First-principles data

AlSc3O6 (aluminum scandium oxide) (space group #146), under uniaxial strain of +1.5% in the [0001] direction | DFT (PBE) (remark: doubtful) | hole mass (harmonic mean over directions) 2.380 m_e
ordered Ga0.5Al1.5O3 (space group #8) | mBJ | hole mass (harmonic mean over directions) 4.211 m_e
Sr2HfZrO6 (space group P4/mmm) | DFT (PBE) (remark: doubtful) | hole mass (harmonic mean over directions) 1.285 m_e
Cu4In3AlO8 (space group P2/m) | DFT-LDA (remark: doubtful) | hole mass (harmonic mean over directions) 1.496 m_e